Q: What does r2SCAN give for Ba2MgZn5 (P1)?
A: The reflectance (450 nm) is 56 %, the reflectance (550 nm) is 58 %, the reflectance (633 nm) is 61 % and the reflectance (650 nm) is 61 %.

Task: estimate the HSE06 result for C8H9BrN2O4 (P-1).
Answer: calculated least direct gap 3.06 eV and calculated band gap with spin-orbit coupling 3.06 eV